{"compound": "rutile tin(IV) oxide", "system": "calcium dopant on a tin site (Ca_Sn), charge 0, spin 1, about C2v symmetry, nucleus: Sn with 6 O at 2.00 to 2.09 Å, 3.67 Å from the atom with the most spin, mean of 4 alike", "method": "HSE06", "remark": "the isotropic part lacks core polarization", "principal ¹¹⁹Sn hyperfine value (smallest in size) [MHz]": 6.67, "principal ¹¹⁹Sn hyperfine value (middle in size) [MHz]": 8.06, "principal ¹¹⁹Sn hyperfine value (largest in size) [MHz]": 8.45}